- SrCu3Zr4O12 in Im-3: r2SCAN+U atomic volume 12 Å^3/atom
- Zr3RhCu2 in Cmmm, no. 65: r2SCAN average Bader volume of Zr 14.9 Å3, average Bader volume of Rh 23.1 Å3, average Bader volume of Cu 18.3 Å3
- Y6In5Ga in Cmmm: r2SCAN real part ε1 of the complex permittivity for 633 nm light -3.6, imaginary dielectric function ε2(633 nm) 27
- Ca6As2N in P21/c, no. 14: r2SCAN+rVV10 ρλ product along the least favorable axis 669 ×10⁻¹⁶ Ω m², current spin polarization 100 %
- RbTiIO6 in P312, no. 149: HSE06 calculated smallest direct band-gap energy Eg,dir 3.87 eV, calculated band gap including spin-orbit coupling 3.76 eV, calculated minimum direct band gap with spin-orbit coupling 3.87 eV
- Li4CoFe3(PO4)4 in Pm, no. 6: r2SCAN+U shifted to the HSE06 gap n∞ 1.70, ε_inf 2.90, refractive index at 589 nm 1.72, long-wavelength birefringence 0.013, double refraction for 589 nm light 0.011, Abbe coefficient 58
- LaNi2Al3 in Cmcm, no. 63: r2SCAN interband contribution to ε2 at 3 eV 12, interband contribution to ε2 at 5 eV 9.8
- Co2RuIr in I-4m2, no. 119: r2SCAN μ_0M_s 0.96 T, DOS spin polarization at EF -18 %